{"compound": "ordered CuI0.75Cl0.25", "space_group": "P-43m", "system": "(001) biaxial strain, ε = -1.5%", "method": "B3PW91", "remark": "doubtful: differences from other cells or methods may come from unequal k-meshes, smearings or other settings", "theoretical energy gap [eV]": 2.60}
{"compound": "cesium bromide", "space_group": "Pm-3m", "system": "constrained to the TlBr lattice", "method": "GW (G0W0@HSE06)", "theoretical energy gap [eV]": 7.20, "experiment": "unstrained CsBr (CsCl type, Pm-3m): band gap = 7.3 eV (mostly low-temperature values)"}
{"compound": "C5H10N2O5", "space_group": "C2/c", "system": "pressure: 1.5 GPa", "method": "evGW0@r²SCAN", "theoretical energy gap [eV]": 8.50}
{"compound": "Cd2 Hg3 S2 Se3", "space_group": "Cm", "system": "(100) biaxial strain, ε = -1.2%", "method": "r²SCAN", "remark": "doubtful: the gap is so narrow that the bands may be crossed or inverted", "theoretical energy gap [eV]": 0.09}
{"compound": "Nb8 Re1", "space_group": "I4/mmm", "system": "pressure: 8 GPa", "method": "HSE06", "theoretical energy gap [eV]": 0.00}
{"compound": "Mo2 Ti5", "space_group": "I4/mmm", "method": "HSE06", "theoretical energy gap [eV]": 0.00}
{"compound": "InPbS3", "space_group": "C2/m", "method": "rev-vdW-DF2", "theoretical energy gap [eV]": 0.00}
{"compound": "Ta4VWMn2", "space_group": "P4/mmm", "system": "+3% biaxial strain in the (001) plane, other dimensions held", "method": "r²SCAN", "theoretical energy gap [eV]": 0.00}
{"compound": "Hf1 S3 Se3 Zr2", "space_group": "R3", "system": "-0.5% [11-20] uniaxial strain", "method": "rev-vdW-DF2", "theoretical energy gap [eV]": 0.43}
{"compound": "antiperovskite Sr3SnO", "space_group": "Pm-3m", "method": "AM05", "theoretical energy gap [eV]": 0.00}
{"compound": "Mo1 S5 Te1 W2", "space_group": "P3m1", "method": "LDA", "theoretical energy gap [eV]": 0.34}
{"compound": "cubic spinel zinc gallate", "method": "TASK", "theoretical energy gap [eV]": 4.28}